{"compound": "WPdS₄", "space_group": "Imma", "method": "PET-OMat-S (machine-learned potential)", "bulk modulus K [GPa]": 40}
{"compound": "cubic TiCaO₃", "method": "GGA-PBEsol", "bulk modulus K [GPa]": 189, "experimental value": "TiCaO3 (perovskite, Pnma): bulk modulus 177 GPa (adiabatic)"}
{"compound": "NiCu₂Co", "space_group": "P3m1", "method": "PET-OMat-S (machine-learned potential)", "bulk modulus K [GPa]": 167}
{"compound": "4H hexagonal Ag", "system": "initial structure: P63/mmc", "method": "PET-OMAD-S (machine-learned potential)", "bulk modulus K [GPa]": 113, "experimental value": "Ag (fcc, Fm-3m): bulk modulus 100.7 GPa"}